{"formula": "SiH3Br", "sg": "Cmc21, orthorhombic", "xc": "DFT-HSE06", "calculated band gap [eV]": 5.99}
{"formula": "Ca2Y2BeN4", "sg": "P4/nmm, tetragonal", "xc": "DFT-HSE06", "calculated band gap [eV]": 1.36}
{"formula": "FeAsTe", "sg": "P21/c, monoclinic", "xc": "DFT-r2SCAN", "calculated band gap [eV]": 0.93}
{"formula": "Li4P2Se6", "sg": "P-31m", "xc": "r²SCAN+rVV10", "calculated band gap [eV]": 1.80}
{"formula": "Li2BeF4", "sg": "P-3m1, trigonal", "xc": "DD-r²SCANH", "calculated band gap [eV]": 15.26}
{"formula": "HfTiGe", "sg": "I4/mmm, tetragonal", "xc": "DFT-r2SCAN", "calculated band gap [eV]": 0.00}
{"formula": "LiGaSiS4", "sg": "I-4", "xc": "HSEsol", "calculated band gap [eV]": 4.06, "measured": "LiGaSiS4 (monoclinic): band gap 4.11 eV (single crystal)"}
{"formula": "Ag2FeCl4", "sg": "I-42m, tetragonal", "xc": "r²SCAN+U", "calculated band gap [eV]": 2.26}
{"formula": "Cs2NaSbF6", "sg": "Fm-3m, cubic", "xc": "DFT-HSE06", "calculated band gap [eV]": 5.46}
{"formula": "Ba3Cu2S2F4", "sg": "I4/mmm, tetragonal", "xc": "DD-r²SCANH with spin-orbit coupling", "calculated band gap [eV]": 3.65}
{"formula": "LiCrTiO4", "sg": "Imma, orthorhombic", "xc": "DFT-r2SCAN", "calculated band gap [eV]": 1.74}
{"formula": "elpasolite Cs2KGaF6", "xc": "DFT-HSE06", "calculated band gap [eV]": 8.86}
{"formula": "Tl2BiF5", "sg": "P21/m, monoclinic", "xc": "DFT-HSE06", "calculated band gap [eV]": 4.48}
{"formula": "ZrTi6Ta", "sg": "P-6m2, hexagonal", "xc": "DFT-r2SCAN", "calculated band gap [eV]": 0.00}
{"formula": "C8N4S8", "sg": "P-1, triclinic", "xc": "r²SCAN+D4", "calculated band gap [eV]": 1.02}
{"formula": "PbMg2MoO6", "sg": "Cmcm", "xc": "r²SCANh", "calculated band gap [eV]": 2.83}
{"formula": "Ba(BF4)2", "sg": "C2/m, monoclinic", "xc": "DFT-HSE06", "calculated band gap [eV]": 10.62}
{"formula": "Li2MgRuH6", "sg": "P-31m, trigonal", "xc": "DFT-HSE06", "calculated band gap [eV]": 3.77}
{"formula": "CsTlAu2Br6", "sg": "I-4m2, tetragonal", "xc": "HSEsol", "calculated band gap [eV]": 0.97}
{"formula": "VO", "sg": "Pmmn", "xc": "DFT-HSE06", "calculated band gap [eV]": 3.23}
{"formula": "K2AuAlAs2", "sg": "P42/m, tetragonal", "xc": "DFT-r2SCAN", "calculated band gap [eV]": 1.73}
{"formula": "LiMn2AsO6", "sg": "R3, rhombohedral", "xc": "r²SCAN+U", "calculated band gap [eV]": 0.31}
{"formula": "Li2SiF6", "sg": "P42/m, tetragonal", "xc": "DFT-HSE06", "calculated band gap [eV]": 10.13}
{"formula": "Ag2PdBr2Cl4", "sg": "Pnnm, orthorhombic", "xc": "DFT-HSE06", "calculated band gap [eV]": 0.48}